DFT results

With PET-OMAD-S (machine-learned potential), we obtain for IrSnTe4 (C2/m) ([001] axis strained by +4.5%, remaining dimensions unchanged) a lowest optical phonon at the zone centre (negative if imaginary) of 53.52 cm⁻¹.
With GGA-PBEsol, we obtain for InGaB4N6 (Cm) an energy of formation of -0.63 eV/atom.
With EAM (force field), we obtain for Ti2Ag (I4/mmm) (-1% uniaxial strain along [100]) an energy relative to the unstrained cell of 0.573 meV/atom and a uniaxial stress, positive in tension of -1.058 GPa.
With PET-OMAD-S (machine-learned potential), we obtain for BaCu2O2 (I41/amd) an elastic constant C44 of 9.81 GPa, a Poisson's ratio (Hill average) of 0.376, a longitudinal speed of sound in a polycrystal of 4.074 km/s, a transverse speed of sound in a polycrystal of 1.814 km/s and an elastic Debye temperature of 241.1 K.
With DFT-LDA, we obtain for Zn2ScPd2 (C2/m) a density of states within about 0.2 eV of the Fermi level of 0.397 states/eV per atom.
Calculations on Heusler ZrPd2Al (Fm-3m) (+3% biaxial strain in the (001) plane) with HSE (remark: doubtful: the k-mesh, or the interpolation on it, may be too coarse) yield a density of states within about 0.2 eV of the Fermi level of 0.504 states/eV per atom.
With DFT-LDA, we obtain for PdTe2Se3 (Pm) a volume of 23.5 Å³/atom.
Calculations on Sc3TiIn4 (I4/mmm) (lattice fixed to that of LuSc3In4) with GGA-PBEsol (remark: without LO-TO splitting) yield a top optical phonon of 230 cm-1.
Calculations on Ge2BiGaTe5 (Cm) with GGA-PBEsol yield a volume of 30.2 Å³/atom.
Calculations on IrPdCuAl (F-43m) with GAM yield a bulk modulus of 174 GPa.
With OFR2, we obtain for RhGe2 (Fm-3m) a computed band gap of 0.00 eV.
Calculations on Rb4SnGe3Sb2Bi2 (Cm) with GGA-PBEsol yield an energy of formation of -0.22 eV/atom.
Calculations on ZrHf2SSe5 (P3m1) (uniaxially strained by -1.5% along [11-20]) with r2SCAN+rVV10 (remark: without LO-TO splitting) yield a top optical phonon of 324 cm-1.
Calculations on VWRhNi (Pmmm) (on the lattice of VWRhPt) with DFT-LDA yield a density of states within about 0.2 eV of the Fermi level of 0.756 states/eV per atom, a mean Fermi velocity of 4.127 10⁵ m/s and a largest spin moment on one atom of 0.000 μB.
Calculations on Sr2AgSb (R-3m) with GGA-PBEsol yield an energy of formation of -0.69 eV/atom.
With AM05, we obtain for Cr2Co (Fd-3m) an energy of formation of 0.28 eV/atom.
With GGA-PBEsol, we obtain for Ag2GaAlO4 (P-6m2) (remark: doubtful: two programs disagree under PBEsol) a hole mass (harmonic mean over directions) of 1.176 m_e.
With PET-OMat-S (machine-learned potential), we obtain for NiAuIn2 (P-3m1) a volume of 20.4 Å³/atom.
Calculations on IrCuAl4 (C2/m) with HSE yield a bulk modulus of 139 GPa.
With HISS, we obtain for D022 hafnium trialuminide (I4/mmm) (remark: without LO-TO splitting) a top optical phonon of 342 cm-1.
Calculations on BaMgCu (P4/nmm) with r²SCAN yield an energy of formation of -0.01 eV/atom.
With GGA-PBEsol, we obtain for silver aluminum telluride (Pmn21) (+0.8% biaxial strain parallel to (100)) a computed band gap of 0.00 eV. In the lab, unstrained AgAlTe2 (chalcopyrite, I-42d) shows a band gap of 2.27 eV (direct).
With r²SCAN, we obtain for Fe7Co (Im-3m) (remark: without LO-TO splitting) a top optical phonon of 313 cm-1.
Calculations on CaTi2Ir2 (I4/mmm) with r2SCAN+SOC yield a density of states within about 0.2 eV of the Fermi level of 0.682 states/eV per atom.
With WC, we obtain for HfSn2C3 (P3m1) a hole mass (harmonic mean over directions) of 0.479 m_e.
With BLYP, we obtain for Sr2PtAl2Ga (P-6m2) a bulk modulus of 43 GPa.
Calculations on AgGaCl3Br (P1) (+1% uniaxial strain along [100]) with GGA-PBEsol yield a lowest optical phonon at the zone centre (negative if imaginary) of 25.93 cm⁻¹.
Calculations on W2SnS3Se3 (Cm) with DFT-LDA yield a computed smallest direct gap of 0.477 eV.
With HSE, we obtain for Rb2TiCl2I4 (C2/m) a computed band gap of 2.03 eV.
With r2SCAN+D3(BJ), we obtain for TeSbBr (P3m1) a lowest optical phonon at the zone centre (negative if imaginary) of 70.59 cm⁻¹, a mean lattice thermal conductivity at 300 K of 1.948 W/(m K), a lattice thermal conductivity across the c axis at 300 K of 2.576 W/(m K), a lattice thermal conductivity along the c axis at 300 K of 0.693 W/(m K) and a mean lattice thermal conductivity at 300 K with a single isotope of each element of 1.958 W/(m K).
With r2SCAN+D3(BJ)-ATM, we obtain for Ti2CGe MAX phase (P63/mmc) (+1% biaxial strain in the (10-10) plane) a density of states within about 0.2 eV of the Fermi level of 0.391 states/eV per atom, an energy relative to the unstrained cell of 2.971 meV/atom and a mean in-plane stress, positive in tension of 3.531 GPa.
Calculations on InB4P2Sb3 (R3m) (at 4 GPa) with r²SCAN (remark: without LO-TO splitting) yield a top optical phonon of 748 cm-1.